Calculated properties

At the DFT (r2SCAN) level, La4FeRu3As4O4 in P-4m2 shows a maximum sphere-projected spin moment of 2.70 Bohr magnetons.
According to DFT (r2SCAN), Ag6ZnGa8 in R-3 has a bulk modulus B of 73 GPa.
According to r2SCAN+SOC, Ra(H2S)(SH)2 in Pmc2_1 has a valence-band spin splitting Δv of 2 meV, an α (VB spin splitting) of 0.15 eV Å, a spin-splitting energy ΔE (CB) of 1 meV and a coefficient α of the linear-in-k spin splitting in the conduction band of 0.08 eV Å.
At the DFT (r2SCAN) level, YSi3N5 in P2_12_12_1 shows an average QTAIM charge of Y of 2.16 e, an average QTAIM charge of Si of 3.19 e and an average QTAIM charge of N of -2.35 e.